DFT results

compound & system & functional & remark & result \\
\hline
alpha-quartz silicon(IV) oxide & vacant O site complexed with a vacant Si site (VO–VSi), charge +1, spin 1/2, about C1 symmetry, nucleus: O with 1 O at 1.32 Å and 1 Si at 1.90 Å, part of the defect and with the most spin & PBEsol on HSE06 geometries & this charge is never the stable one & a_iso(¹⁷O) -26.2 MHz; ¹⁷O anisotropic HFCC A_aniso (A∥ = A_iso + 2A_aniso) -77.6 MHz; ¹⁷O quadrupole coupling constant -13.6 MHz; N↑ − N↓ in the atom's Voronoi cell 0.446 electrons \\
corundum (aluminum(III) oxide) & C dopant on an O site complexed with a vacant O site (CO–VO), charge -1, spin 1/2, about C1 symmetry, nucleus: O with 4 Al at 1.88 to 1.99 Å, 1.95 Å from the atom with the most spin & r2SCAN on HSE06 geometries & in a test radical the isotropic part was over 25% off the all-electron value & a_iso(¹⁷O) -28.8 MHz; ¹⁷O anisotropic HFCC A_aniso (A∥ = A_iso + 2A_aniso) -3.81 MHz \\